Calculated properties

Task: estimate the r2SCAN+rVV10 result for a zero-bias junction of FE Hf₀.₅Zr₀.₅O₂(001) (Pca2_1) with Nb-terminated NbN(111) on both sides (8 cation planes thick, ordered alloy, rock-salt NbN strained to fit the film, abrupt single-domain model, polarization counted from cubic fluorite, polarized from bottom to top, with one O moved from the film's outermost layer into the electrode at the top interface, one per 79 Å², neutral cell) (remark: not checked against measurements; an electrode reconstructed).
Answer: minimum vacancy–zirconium separation after structural relaxation 1.81 Å, minimum vacancy–oxygen separation after structural relaxation 2.54 Å, minimum vacancy–niobium separation after structural relaxation 1.95 Å, minimum vacancy–nitrogen separation after structural relaxation 2.91 Å, minimum vacancy–hafnium separation after structural relaxation 2.08 Å and relaxed O–Nb nearest-neighbor distance of the moved O 2.19 Å